CH3O on the (110) surface of molybdenum precovered with 5.3 bromine atoms per nm², 1.12 nm² cell by r²SCAN+rVV10//rev-vdW-DF2 (remark: the same calculation in rev-vdW-DF2 missed its lab check on clean surfaces; the layer rearranges into a higher form than its reference, and a lower one may exist) => formation energy referenced to gas-phase CH4, H2O and H2 -0.19 eV, adsorption energy relative to that on the clean surface (positive = destabilized) 0.37 eV
clean InP(110), etch step *In + *PH2 + HCl(g) → *In-Cl + PH3(g) (HCl turning PH2 into PH3; once the site has reacted with 2 HCl), 1.47 nm² cell by ωB97M-V//r²SCAN+rVV10 (remark: not checked against measurements; the reference surface relaxed to a lower form) => initial-state adsorption energy E_ads (negative values indicate binding) -0.50 eV, reaction energy from the separated reactants to the separated products -0.24 eV, best-site net reaction energy including product desorption, relative to the separated reactants -0.58 eV, energy of reaction from the isolated reactants to the adsorbed products, without desorption -0.30 eV
an interstitial N2 molecule in amorphous InGaZnO4 of low density (5.53 g/cm³), charge 0, as an N2 molecule, with N bonded to no metal, and N bonded to no metal by r2SCAN (remark: a learned potential made the glass) => N–N bond distance 1.092 Å, highest harmonic vibrational frequency of the defect atoms (host fixed) 2404 cm-1, average Bader charge of those N atoms -0.03 e
(101) surface of α-cristobalite SiO2 with 4.9 Q³ silanols/nm², band of the antisymmetric Hf-O stretch of OH bonded to Hf (one mode per cell) at the reacting site before the step Hf-O-H* + SiH3(NiPr2) → Hf-O-SiH3* + HNiPr2 (earlier: HfCl4 binds at O-H and loses Cl as HCl, then H2O replaces the grafted group's Cl with OH, releasing HCl (three times)), 1.6 nm² cell by r²SCAN+rVV10 => average interatomic distance in the bonds that stretch 2.025 Å, bond-projected interatomic force constant in Cartesian coordinates 14.6 eV/Å²
CF2 adsorbed on OH-terminated amorphous Al2O3 (7.2 OH nm⁻²), coverage 0.90 per nm², intact by r²SCAN+rVV10 (remark: not checked against measurements; one small patch, and a learned potential made the glass; the surface is metastable, as it has a lower form; at best metastable, as a reacted form is lower in r2SCAN+rVV10; a bond of the surface opens) => adsorption energy (negative if bound) -1.29 eV
elementary step Ta(NH3)Br2* → Ta(NH3)Br* + Br* on the N-terminated (10-11) surface of ε-phase TaN by optB88-vdW//rev-vdW-DF2 (remark: the same calculation in rev-vdW-DF2 missed its lab check) => activation barrier relative to the adsorbed reactant 0.06 eV
monoclinic hafnium(IV) oxide, V_O-V_Hf, in its lowest form at each charge by DD-r²SCAN (remark: not checked against measurements) => lowest of the three principal elastic dipole components, charge -2, Fermi level pinned to the VBM (positive = lattice dilation) 1.6 eV, middle principal elastic dipole moment at charge -2, Fermi level at VBM (sign convention: positive expands the crystal) 3.8 eV, highest principal component of the elastic dipole tensor, P_max (charge state -2, Fermi level at the valence band maximum, positive for expansion of the host) 11.8 eV
AlN(10-10), with one OH on each top Al and one H on each top N, after adsorbing 4.3 HF per nm², removal of one surface atom as NH3(g), 0.93 nm² cell by HSE06//r²SCAN+rVV10 (remark: not checked against measurements; a rebuilt layer, which a real surface needn't reach; an upper bound; the starting surface has a lower form) => removal energy of the most easily removed site found, with surface species providing any ligands 0.41 eV
the gas-phase reaction WCl5(thf) → WCl5 + THF, thf: tetrahydrofuran by a collision-limit estimate on ωB97M-V//PBE0-D3(BJ) (remark: not checked against measurements; spin-orbit coupling is treated only roughly) => log10 of the upper-bound first-order rate constant (s⁻¹) in the high-pressure limit at 200 °C 8.0, log10 of the upper-bound first-order rate constant (s⁻¹) in the high-pressure limit at 300 °C 9.9, log10 of the upper-bound first-order rate constant (s⁻¹) in the high-pressure limit at 400 °C 11.1
[Ni(NH3)(H2O)5]²⁺ + NH3 ⇌ [Ni(NH3)2(H2O)4]²⁺ + H2O in water by ωB97M-V/C-PCM//B3LYP-D4 with no outer waters (remark: the same calculation in ωB97M-V/SMD missed its lab check) => log10 of the stability constant at 25 °C 4.7
pre-reaction complex of the gas-phase ligand exchange MoCl5 + Zn(C2H5)2 → Mo(C2H5)Cl4 + Zn(C2H5)Cl, doublet by ωB97X-D3(BJ) => Zn–Cl separation for the bond created by the reaction 3.03 Å, bond order (Mayer) of the Zn–Cl bond formed on going from reactants to products 0.05
4H-carborundum (space group P63mc), H_i-C_i, 4H polytype, charge 0, spin 1/2, about Cs symmetry, nucleus: Si with 4 C at 1.77 to 1.89 Å, 1.77 Å from the atom with the most spin by HSE06 (remark: the isotropic part lacks core polarization) => isotropic hyperfine interaction with the ²⁹Si nucleus 31.4 MHz, ²⁹Si anisotropic HFCC A_aniso (A∥ = A_iso + 2A_aniso) 0.80 MHz